r²SCAN+rVV10 run on C20H28CoN4O12 in P-1 finished: calculated bandgap = 1.78 eV
r²SCAN+rVV10 run on dysprosium antimonide (DySb) in Pm3̄m finished: absorptive part of the interband relative permittivity at 0.5 eV = 82, absorptive part of the interband relative permittivity at 0.75 eV = 34, absorptive part of the interband relative permittivity at 1 eV = 18, absorptive part of the interband relative permittivity at 1.25 eV = 9.6, absorptive part of the interband relative permittivity at 1.5 eV = 6.8, absorptive part of the interband relative permittivity at 2 eV = 5.8
DFT (r2SCAN) run on Sc3RhGa2AlSn2 in Amm2 finished: λ_dip (reflectance) = 570 nm, reflectance at the local minimum of the reflection spectrum = 46 %
hybrid DFT (HSE06) run on YCrWO6 in P-31c finished: calculated smallest valence-to-conduction band separation at the same k-point = 3.85 eV, calculated band gap in the presence of spin-orbit coupling = 3.60 eV
DFT (r2SCAN) run on ZnCrTeO₆ in P3̄1c finished: incompressibility = 145 GPa
r²SCAN+rVV10 run on thallium silver uranium selenide (Tl₂Ag₂USe₄) in C2/m finished: energy separation to the next valence band of the same spin = 0.13 eV
r²SCAN+rVV10 run on Ca-Bi compound CaBi₂ in Cmcm finished: Ca 3d partial density of states at the Fermi level per eV per Ca atom = 0.14, Bi 6s partial density of states at the Fermi level per eV per Bi atom = 0.023, Bi 6p partial density of states at the Fermi level per eV per Bi atom = 0.32
DFT (r2SCAN) run on yttrium palladium gallium silicide (Y₃PdGa₃Si₂) in P6̄2m finished: occupation n_4d per Y atom = 2.2, occupied Y 4d band centre relative to E_F = -2.81 eV, occupation n_4d per Pd atom = 9.2, occupied Pd 4d band centre relative to E_F = -3.99 eV, occupation n_4s per Ga atom = 1.1, occupied Ga 4s band centre relative to E_F = -7.06 eV
DFT (r2SCAN) run on Nb-Ir compound NbIr₅ in Cmmm finished: real part ε_1 of the complex permittivity for 633 nm light = -4.0, dielectric loss factor ε″ at 633 nm wavelength = 41
DFT (r2SCAN) run on ordered Cs₀.₅Na₀.₅H in P4/nmm finished: Na quadrupolar coupling constant C_Q (absolute value) = 0.769 MHz, highest Na NQR frequency = 0.384 MHz
DFT (r2SCAN) run on Ca3Ni2In2 in Pbcm finished: ρλ product along the least favorable axis = 58.4 ×10⁻¹⁶ Ω m²
r²SCAN+rVV10 run on potassium lanthanum mercury chloride (KLaHg₂Cl₈) in P1̄ finished: occupation n_3p per K atom = 6.0, mean energy of the filled potassium 3p states measured from the valence band edge = -11.08 eV, occupation n_5d per La atom = 1.5, occupation n_4f per La atom = 0.2, mean energy of the filled lanthanum 4f states measured from the valence band edge = -0.82 eV, occupation n_5d per Hg atom = 9.9
r²SCAN+U run on thallium strontium plutonium bromide (TlSr₂PuBr₈) in P2/m finished: occupation n_6s per Tl atom = 2.0, mean energy of the filled thallium 6s states measured from the valence band edge = -3.36 eV, occupation n_6p per Tl atom = 0.8, occupation n_6d per Pu atom = 1.8, occupation n_5f per Pu atom = 5.2, mean energy of the filled plutonium 5f states measured from the valence band edge = -0.79 eV
r²SCAN+U shifted to the HSE06 gap run on scandium vanadium oxide (Sc₇V₉O₂₄) in P1 finished: static refractive index n(0) = 2.11, optical dielectric constant = 4.46, refractive index at a wavelength of 589 nm = 2.20, Δn(λ → ∞) = 0.052, optical birefringence at 589 nm = 0.085, absorption threshold for vertical transitions at α = 1 μm⁻¹ = 2.58 eV
r²SCAN+rVV10 run on antiperovskite La3InO in Pm-3m finished: average QTAIM charge of La = 1.09 e, average QTAIM charge of In = -1.80 e, average QTAIM charge of O = -1.48 e
hybrid DFT (HSE06) run on rubidium neptunium titanium oxide (RbNpTiO₅) in C2/c finished: calculated bandgap = 2.73 eV
DFT (r2SCAN) run on In-Ga-Sn compound In₆GaSn in P1̄ finished: mean atomic volume = 25.9 Å^3/atom
DFT (r2SCAN) run on ordered Sr₀.₅Ca₀.₅Pt in P6̄m2 finished: λ_dip (reflectance) = 530 nm, reflectance at the local minimum of the reflection spectrum = 26 %
r²SCAN+rVV10 run on rubidium tin sulfide (RbSnS₄) in P2₁/c finished: ΔE(VB1–VB2) = 0.03 eV
r²SCAN+rVV10 run on rubidium potassium rhodium chloride (Rb₂KRhCl₆) in P3̄m1 finished: ΔE(VB1–VB2) = 0.00 eV
DFT (r2SCAN) run on Ti₂ON₂ in P1 finished: ΔE_f = -2.13 eV atom⁻¹
DFT (r2SCAN) run on Hf-Mn-Ni compound Hf₂Mn₃Ni in R3̄m finished: ρλ product along the least favorable axis = 15.4 ×10⁻¹⁶ Ω m², current spin polarization = 22 %
DFT (r2SCAN) run on Zr2RuZn3 in R-3m finished: Zr 4d partial density of states at the Fermi level per eV per Zr atom = 0.97, Ru 4d partial density of states at the Fermi level per eV per Ru atom = 0.57, Zn 3d partial density of states at the Fermi level per eV per Zn atom = 0.017
DFT (r2SCAN) run on Zr-Fe-Al compound ZrFeAl₃ in Pnma (remark: metallic, and in good metals electrons carry most of the heat) finished: K/G = 1.64, longitudinal acoustic velocity = 6.54 km s⁻¹, transverse acoustic velocity = 3.79 km s⁻¹, average acoustic velocity = 4.21 km s⁻¹, θ_D = 493 K, minimal lattice thermal conductivity (k_min) = 1.2 W/m-K